Simulation summary

According to r2SCAN, Sr2PtCu in R3m has an electronic density of states near the Fermi level (within about 0.2 eV) of 0.691 states/eV per atom, a ⟨vF⟩ of 4.445 10⁵ m/s, a Voigt–Reuss–Hill shear modulus of 11.16 GPa, an E_VRH of 29.47 GPa, an elastic modulus C11 of 71.83 GPa and an elastic modulus C12 of 33.39 GPa.

At the r2SCAN level, HfNbAs in P4/nmm, no. 129 shows an electronic density of states near the Fermi level (within about 0.2 eV) of 0.535 states/eV per atom, a Drude ħω_p (rms average over x, y and z) of 4.317 eV, an unscreened plasma energy in the basal plane of 4.699 eV, a Drude plasma energy ħω_p along the c axis of 3.429 eV, a ρ × λ (directional average) of 14.57 10⁻¹⁶ Ω m² and a ρ0λ within the basal plane of 13.02 10⁻¹⁶ Ω m².

At the HSE06 level, LaInO3 in P63/mmc (-1.2% biaxial strain in the (0001) plane) shows an a of 3.777 Å, a lattice parameter c of 12.51 Å, a density of 6.484 g/cm³, a mean nearest-neighbour (NN) spacing of 2.171 Å, a shortest In–X distance (X in the first shell) of 2.087 Å and a d_max from In to its first coordination shell of 2.181 Å.

According to r2SCAN, W2CuRuIr2Rh2 in C222, no. 21 has a mean Ru–neighbor distance (12 nearest neighbors) of 2.707 Å.

According to PBE0+SOC, ZrSe2S6 in C2/m, no. 12 has a theoretical Eg of 1.85 eV.

According to vdW-DF2, Mg5CdTe2SSe3 in Pmm2, no. 25 has a theoretical Eg of 0.00 eV.

At the LDA level, Au2Cu2SnSb in I4mm, no. 107 shows an electronic density of states near the Fermi level (within about 0.2 eV) of 0.311 states/eV per atom.

According to HSE06, NiAgCu3Al2 in Cm (remark: doubtful: the cell and its end members may not have kept one structure) has a ΔH_mix relative to Ag2Cu3Al2 (C2/m) and Ni2Cu3Al2 (C2/m) of 7.470 meV atom⁻¹.